{"compound": "gas-phase reaction Si(NHiPr)(OMe)3 → SiH(OMe)3 + HN=CMe2", "method": "transition-state theory on ωB97M-V//PBE0-D3(BJ)", "remark": "not checked against measurements", "log10 of the high-pressure-limit rate constant in s⁻¹ at 200 °C": -21.0, "log10 of the high-pressure-limit rate constant in s⁻¹ at 300 °C": -15.1, "log10 of the high-pressure-limit rate constant in s⁻¹ at 400 °C": -10.9}
{"compound": "gas-phase reaction InH2(nPr) → InH + C3H8", "method": "transition-state theory on ωB97M-V//PBE0-D3(BJ)", "remark": "not checked against measurements", "log10 of the high-pressure-limit rate constant in s⁻¹ at 200 °C": -12.3, "log10 of the high-pressure-limit rate constant in s⁻¹ at 300 °C": -7.9, "log10 of the high-pressure-limit rate constant in s⁻¹ at 400 °C": -4.8}
{"compound": "gas-phase reaction B(NHtBu)3 → B(NH2)(NHtBu)2 + Me2C=CH2", "method": "transition-state theory on ωB97M(2)//PBE0-D3(BJ)", "remark": "not checked against measurements", "log10 of the high-pressure-limit rate constant in s⁻¹ at 200 °C": -18.7, "log10 of the high-pressure-limit rate constant in s⁻¹ at 300 °C": -13.2, "log10 of the high-pressure-limit rate constant in s⁻¹ at 400 °C": -9.3}
{"compound": "the gas-phase reaction SnH3(NCO) → SnH2 + HNCO", "method": "transition-state theory on ωB97M-V//PBE0-D3(BJ)", "remark": "not checked against measurements", "log10 of the high-pressure-limit rate constant in s⁻¹ at 200 °C": -11.4, "log10 of the high-pressure-limit rate constant in s⁻¹ at 300 °C": -7.0, "log10 of the high-pressure-limit rate constant in s⁻¹ at 400 °C": -3.9}
{"compound": "gas-phase reaction Zr(NiPr2)(OMe)3 → Zr(NHiPr)(OMe)3 + propene", "method": "transition-state theory on ωB97M-V//PBE0-D3(BJ)", "remark": "not checked against measurements", "log10 of the high-pressure-limit rate constant in s⁻¹ at 200 °C": -17.8, "log10 of the high-pressure-limit rate constant in s⁻¹ at 300 °C": -12.4, "log10 of the high-pressure-limit rate constant in s⁻¹ at 400 °C": -8.7}
{"compound": "gas-phase reaction Sn(vinyl)Cl3 → SnHCl3 + C2H2", "method": "transition-state theory on ωB97M(2)//PBE0-D3(BJ)", "remark": "not checked against measurements", "log10 of the high-pressure-limit rate constant in s⁻¹ at 200 °C": -26.6, "log10 of the high-pressure-limit rate constant in s⁻¹ at 300 °C": -19.5, "log10 of the high-pressure-limit rate constant in s⁻¹ at 400 °C": -14.6}
{"compound": "gas-phase reaction GaMe2(NiPr2) → GaMe2(NHiPr) + propene", "method": "transition-state theory on PBE0-D3(BJ)", "remark": "not checked against measurements", "log10 of the high-pressure-limit rate constant in s⁻¹ at 200 °C": -16.2, "log10 of the high-pressure-limit rate constant in s⁻¹ at 300 °C": -11.0, "log10 of the high-pressure-limit rate constant in s⁻¹ at 400 °C": -7.4}
{"compound": "gas-phase reaction BiH2(OiPr) → BiH2(OH) + propene", "method": "transition-state theory on r2SCAN-D4//PBE0-D3(BJ)", "remark": "not checked against measurements", "log10 of the high-pressure-limit rate constant in s⁻¹ at 200 °C": -10.9, "log10 of the high-pressure-limit rate constant in s⁻¹ at 300 °C": -6.6, "log10 of the high-pressure-limit rate constant in s⁻¹ at 400 °C": -3.5}
{"compound": "the gas-phase reaction Ga(tBu)Cl2 → GaHCl2 + Me2C=CH2", "method": "transition-state theory on ωB97M-V//PBE0-D3(BJ)", "remark": "not checked against measurements", "log10 of the high-pressure-limit rate constant in s⁻¹ at 200 °C": -9.5, "log10 of the high-pressure-limit rate constant in s⁻¹ at 300 °C": -5.6, "log10 of the high-pressure-limit rate constant in s⁻¹ at 400 °C": -2.9}
{"compound": "gas-phase reaction Se(NEtMe)2 → SeH(NEtMe) + MeN=CHMe", "method": "transition-state theory on CCSD(T)//PBE0-D3(BJ)", "remark": "not checked against measurements", "log10 of the high-pressure-limit rate constant in s⁻¹ at 200 °C": -6.7, "log10 of the high-pressure-limit rate constant in s⁻¹ at 300 °C": -3.1, "log10 of the high-pressure-limit rate constant in s⁻¹ at 400 °C": -0.6}
{"compound": "gas-phase reaction SeH(NEt2) → SeH(NHEt) + C2H4", "method": "transition-state theory on CCSD(T)//PBE0-D3(BJ)", "remark": "not checked against measurements", "log10 of the high-pressure-limit rate constant in s⁻¹ at 200 °C": -16.7, "log10 of the high-pressure-limit rate constant in s⁻¹ at 300 °C": -11.3, "log10 of the high-pressure-limit rate constant in s⁻¹ at 400 °C": -7.5}
{"compound": "gas-phase reaction GaH2(nPr) → GaH + C3H8", "method": "transition-state theory on ωB97M-V//PBE0-D3(BJ)", "remark": "not checked against measurements", "log10 of the high-pressure-limit rate constant in s⁻¹ at 200 °C": -13.6, "log10 of the high-pressure-limit rate constant in s⁻¹ at 300 °C": -9.0, "log10 of the high-pressure-limit rate constant in s⁻¹ at 400 °C": -5.7}
{"compound": "gas-phase reaction Zr(iPr)(NMe2)3 → ZrH(NMe2)3 + propene", "method": "transition-state theory on ωB97M-V//PBE0-D3(BJ)", "remark": "not checked against measurements", "log10 of the high-pressure-limit rate constant in s⁻¹ at 200 °C": -1.4, "log10 of the high-pressure-limit rate constant in s⁻¹ at 300 °C": 1.1, "log10 of the high-pressure-limit rate constant in s⁻¹ at 400 °C": 2.8}
{"compound": "gas-phase reaction Zn(NEt2)2 → ZnH(NEt2) + EtN=CHMe", "method": "transition-state theory on CCSD(T)//PBE0-D3(BJ)", "remark": "not checked against measurements", "log10 of the high-pressure-limit rate constant in s⁻¹ at 200 °C": -6.2, "log10 of the high-pressure-limit rate constant in s⁻¹ at 300 °C": -2.7, "log10 of the high-pressure-limit rate constant in s⁻¹ at 400 °C": -0.2}
{"compound": "gas-phase reaction BaEt2 → BaHEt + C2H4", "method": "transition-state theory on CCSD(T)//PBE0-D3(BJ)", "remark": "not checked against measurements; the saddle lies below the separated products", "log10 of the high-pressure-limit rate constant in s⁻¹ at 200 °C": 4.5, "log10 of the high-pressure-limit rate constant in s⁻¹ at 300 °C": 6.0, "log10 of the high-pressure-limit rate constant in s⁻¹ at 400 °C": 7.2}
{"compound": "the gas-phase reaction AlH2(OiPr) → AlH2(OH) + propene", "method": "transition-state theory on r2SCAN-D4//PBE0-D3(BJ)", "remark": "not checked against measurements", "log10 of the high-pressure-limit rate constant in s⁻¹ at 200 °C": -12.7, "log10 of the high-pressure-limit rate constant in s⁻¹ at 300 °C": -8.0, "log10 of the high-pressure-limit rate constant in s⁻¹ at 400 °C": -4.7}